Computed values

According to PET-OMAD-S (machine-learned potential), In2CuAg5 [Pmm2] (uniaxially strained by +3% along [010]) has an energy relative to the unstrained structure of 2.006 meV atom⁻¹ and a stress along the uniaxial loading direction (positive for tension) of 1.452 GPa.

At the r2SCAN level, hexagonal diamond Si [P6_3/mmc] (-2.25% (0001) biaxial strain) shows an energy relative to the unstrained structure of 16.09 meV atom⁻¹ and an average in-plane stress (σxx + σyy)/2 (tensile > 0) of -5.855 GPa.

According to MACE-MPA-0 (machine-learned potential), ScGa3O6 [Cm] (-1.2% (001) biaxial strain) has an energy relative to the unstrained structure of 3.110 meV atom⁻¹ and an average in-plane stress (σxx + σyy)/2 (tensile > 0) of -3.621 GPa.

According to r2SCAN+D4, LiF [Fm-3m] (uniaxially strained by +1.6% along [001], zero transverse strain) has an energy relative to the unstrained structure of 0.579 meV atom⁻¹ and a stress along the uniaxial loading direction (positive for tension) of 2.480 GPa.

At the PET-OMAD-S (machine-learned potential) level, SnTiSr2O6 [I4/m] (uniaxially strained by +3% along [001]) shows an energy relative to the unstrained structure of 7.672 meV atom⁻¹ and a stress along the uniaxial loading direction (positive for tension) of 6.377 GPa.

At the CHGNet 0.3.0 (machine-learned potential) level, CeTe [Fm-3m] (+1.5% biaxial strain in the (001) plane) shows an energy relative to the unstrained structure of 5.063 meV atom⁻¹ and an average in-plane stress (σxx + σyy)/2 (tensile > 0) of 1.554 GPa.

At the PET-OMat-S (machine-learned potential) level, GeSc2Se2Te2 [I-4m2] (+1.6% biaxial (001) strain at constant perpendicular cell length) shows an energy relative to the unstrained structure of 5.938 meV atom⁻¹ and an average in-plane stress (σxx + σyy)/2 (tensile > 0) of 2.108 GPa.

At the SevenNet-l3i5 (machine-learned potential) level, GeSnSi4N8 [P1] (uniaxially strained by -1.2% along [100]) shows an energy relative to the unstrained structure of 1.769 meV atom⁻¹ and a stress along the uniaxial loading direction (positive for tension) of -4.297 GPa.

According to PET-MAD-S 1.6 (machine-learned potential), MoB4 [Immm] (+1% (001) biaxial strain) has an energy relative to the unstrained structure of 3.238 meV atom⁻¹ and an average in-plane stress (σxx + σyy)/2 (tensile > 0) of 6.046 GPa.

At the PBEsol level, Al2YLaO6 [R32] (+1.6% biaxial (0001) strain at constant perpendicular cell length) shows an energy relative to the unstrained structure of 8.132 meV atom⁻¹ and an average in-plane stress (σxx + σyy)/2 (tensile > 0) of 7.638 GPa.

According to PBE+D3(BJ), MoSTe [P-3m1] (-1.5% (0001) biaxial strain) has an energy relative to the unstrained structure of 6.575 meV atom⁻¹ and an average in-plane stress (σxx + σyy)/2 (tensile > 0) of -3.353 GPa.

According to PET-OMat-S (machine-learned potential), Ag3Ca3P2As [P-6] (uniaxially strained by -1% along [1-100]) has an energy relative to the unstrained structure of 0.587 meV atom⁻¹ and a stress along the uniaxial loading direction (positive for tension) of -0.929 GPa.

At the PET-OMat-S (machine-learned potential) level, Ga4InPSb4 [R3m] (+1% (10-10) biaxial strain) shows an energy relative to the unstrained structure of 1.576 meV atom⁻¹ and an average in-plane stress (σxx + σyy)/2 (tensile > 0) of 0.865 GPa.

According to GFN1-xTB (tight binding), In4PAs3 [Pmm2] (-2.4% biaxial strain in the (001) plane) has an energy relative to the unstrained structure of 5.344 meV atom⁻¹ and an average in-plane stress (σxx + σyy)/2 (tensile > 0) of -1.326 GPa.

At the PET-OMat-S (machine-learned potential) level, Zn3As2 [Ia-3] (+2% biaxial strain in the (001) plane) shows an energy relative to the unstrained structure of 3.782 meV atom⁻¹ and an average in-plane stress (σxx + σyy)/2 (tensile > 0) of 1.382 GPa.

At the r2SCAN level, erniggliite (Tl2As2SnS6) (+2.4% biaxial (0001) strain at constant perpendicular cell length) shows an energy relative to the unstrained structure of 10.48 meV atom⁻¹ and an average in-plane stress (σxx + σyy)/2 (tensile > 0) of 2.634 GPa.

At the LDA level, AlInPSb [R3m] (+2% biaxial (0001) strain at constant perpendicular cell length) (remark: doubtful) shows an energy relative to the unstrained structure of 8.414 meV atom⁻¹.

According to PBEsol, GaSc3O6 [R3] (-0.5% biaxial strain in the (0001) plane) has an energy relative to the unstrained structure of 0.750 meV atom⁻¹ and an average in-plane stress (σxx + σyy)/2 (tensile > 0) of -1.897 GPa.

At the MACE-MPA-0 (machine-learned potential) level, a two-dimensional crystal of PTeAsSe2 (uniaxial strain of +3% in the sheet plane, transverse to the shortest primitive vector) (remark: doubtful: it relaxed to a cell whose proportions differ from the given one's by over 8%) shows an energy relative to the unstrained structure of -0.007 meV atom⁻¹ and a uniaxial membrane stress (negative in compression) of -0.095 N/m.

At the PET-MAD-S 1.6 (machine-learned potential) level, zinc blende CdTe (uniaxially strained by -4.5% along [111]) shows an energy relative to the unstrained structure of 10.11 meV atom⁻¹ and a stress along the uniaxial loading direction (positive for tension) of -2.071 GPa.

According to SevenNet-l3i5 (machine-learned potential), SnSi5C6 [Cm] (-1% (001) biaxial strain) has an energy relative to the unstrained structure of 3.403 meV atom⁻¹ and an average in-plane stress (σxx + σyy)/2 (tensile > 0) of -4.941 GPa.

At the r2SCAN level, SnTiCd2O6 [R3] (+2% biaxial (0001) strain at constant perpendicular cell length) shows an energy relative to the unstrained structure of 12.70 meV atom⁻¹ and an average in-plane stress (σxx + σyy)/2 (tensile > 0) of 8.027 GPa.

At the PBE level, Hg2ZnTe3 [C2] (+2% biaxial strain in the (001) plane) shows an energy relative to the unstrained structure of 2.625 meV atom⁻¹ and an average in-plane stress (σxx + σyy)/2 (tensile > 0) of 0.664 GPa.

According to rigid-ion Morse (force field), cubic TiBaO3 (+2.4% biaxial (110) strain at constant perpendicular cell length) has an energy relative to the unstrained structure of 17.17 meV atom⁻¹ and an average in-plane stress (σxx + σyy)/2 (tensile > 0) of 8.435 GPa.